According to rev-vdW-DF2, TaNb2Se6H3 in Cm has a ΔEf of -0.8 eV atom⁻¹.